## Fe2Pt2SnSb (R3m)
DFT-PBEsol results
density: 10.99 g/cm³
mean distance to the nearest neighbour: 2.617 Å
lattice constant a: 4.296 Å
lattice constant c: 21.05 Å
mean distance from the Fe site to its 4 nearest neighbours: 2.632 Å